DFT results

Cd2In6O12Sr2Te (Fmm2)
functional: r2SCAN
E_f: -1.70 eV atom⁻¹

Ag2BaF2SrTe2 (P4mm)
functional: PET-MAD-S 1.6 (machine-learned potential)
E_f: -2.20 eV atom⁻¹

Cd2HfO6Sn (R3)
functional: HSE06
E_f: -2.02 eV atom⁻¹

Y4MnFeZn2C2 (I4/mmm)
functional: HSE06
remark: doubtful
E_f: -0.31 eV atom⁻¹